La5Ga2Bi (space group #140) was studied in DFT (r2SCAN), where its volume per atom equals 31.8 A^3/atom.

Within r²SCAN+rVV10, P63/m Nb3Se4(10-10) on P63/mmc Sm(0001) is found to have an ideal work of separation (W_sep) of 2.06 J/m2, a shortest nearest-neighbour distance across the interface of 2.78 Å and a ΔΦ (Nb3Se4 relative to Sm) of 1.53 eV.